rev-vdW-DF2 gives the band of the Ge-Si stretch of SiH2 bonded to Cl and Ge (one mode per cell) at the reacting site before the step SiH2Cl* → SiH* + HCl(g) (at two bonded surface atoms (Ge-SiH2Cl and Ge-H)) on H/Si(110) (H-capped everywhere but the reacting site) (A_cell = 1.3 nm²) a d_avg of the bonds involved in the stretching mode of 2.405 angstrom.
rev-vdW-DF2 predicts that an ordered monolayer of the carboxylic acid C5H10O2 (R-COOH → RCOO* + H*, R = butyl, H* on a surface anion) on bare (100) surface of MgO (remark: this kind of calculation missed its lab check) has a most favourable monolayer density in terms of energy per molecule (of 3.25, 3.79 and 4.55) of 4.55 molecules/nm².